* Sn2PtS3Se3 [P3m1]: PBEsol+D3(BJ) (remark: doubtful: it relaxed to a cell whose proportions differ from the given one's by over 8%) Hill shear modulus 28.17 GPa, VRH-averaged elastic modulus E 72.41 GPa, C11 149.2 GPa, C12 52.18 GPa, C13 36.51 GPa
* WCuAl [P3112], (0001) surface, 6.4 Å film: r²SCAN vacuum work function 4.58 eV
* Ca2GeP2 [Cmc21]: GGA-PBEsol (remark: without LO-TO splitting) ω_max(Γ) 330 cm^-1
* (001)-oriented ScTiNi surface [Pnma], film thickness 11.0 Å: r2SCAN+rVV10 vacuum work function 3.02 eV
* MnZnSnO4 [Imma], Pb substituting for Sn, 1 in 4: r²SCAN average DOS within approximately ±0.4 eV of the Fermi level 0.196 states/eV per atom
* (110)-oriented Pt2NiAg surface [P4/mmm], film thickness 5.8 Å: optPBE-vdW (remark: doubtful: it includes the strain energy of another functional's geometry) surface formation energy 1.76 J/m²
* (100)-oriented Pr2CuO4 surface [I4/mmm], film thickness 3.9 Å: GGA-PBEsol average DOS within approximately ±0.2 eV of the Fermi level 1.839 states/eV per atom, spin polarization near the Fermi level 98.48 %, maximum spin magnetic moment on a single atom 1.499 μ_B
* Mo2S2SeTe [C2/m], sheet, 2 layers: r2SCAN+rVV10 ionization potential (IP) 5.74 eV
* hexagonal Cr2N, N-site B (site 1 of 2), 16.7% B-doped: PBEsol+DMFT largest local d moment surviving at long times in the paramagnet 0.472 μ_B, largest instantaneous d-shell moment m_inst 2.054 μ_B
* Zr7C3N4 [Cm], neutral C monovacancy (site 1 of 3), cell size N_atoms = 42: HSE average DOS within approximately ±0.4 eV of the Fermi level 0.223 states/eV per atom
* (110)-oriented Au2Ag12In5 surface [C2/m], film thickness 13.3 Å: GGA-PBEsol ⟨d_NN⟩ 2.752 angstrom, z_max − z_min of the slab's atomic positions 12.25 angstrom, minimum distance between any two atoms 2.637 angstrom
* Si2N2O [Cmc2_1], Si-site vanadium, sublattice concentration 1/16: r²SCAN total spin magnetic moment of the cell 1 μ_B, maximum spin magnetic moment on a single atom 0.792 μ_B